{"formula": "BiMg2NaTe", "sg": "Pnma, No. 62", "xc": "HSE06+D3", "ΔEf [eV atom⁻¹]": -0.6}
{"formula": "Na3La2B3O9", "sg": "Amm2, No. 38", "xc": "r2SCAN", "ΔEf [eV atom⁻¹]": -2.9}
{"formula": "PtSr2O4", "sg": "I4_1/acd, No. 142", "xc": "r2SCAN", "ΔEf [eV atom⁻¹]": -2.1}
{"formula": "Ni3Cd2Ga2", "sg": "I4/mmm", "xc": "r2SCAN", "ΔEf [eV atom⁻¹]": -0.2}
{"formula": "IrRhRuMgGeSi", "sg": "Pnma, No. 62", "xc": "r2SCAN", "ΔEf [eV atom⁻¹]": -0.5}
{"formula": "NiAs-type BiPt", "xc": "r2SCAN", "ΔEf [eV atom⁻¹]": -0.3}
{"formula": "Ni3NaO6", "sg": "C2/m, No. 12", "xc": "r2SCAN+U", "ΔEf [eV atom⁻¹]": -1.0}
{"formula": "MgBi2O4", "sg": "P4_2/mbc, No. 135", "xc": "r2SCAN+rVV10", "ΔEf [eV atom⁻¹]": -1.8}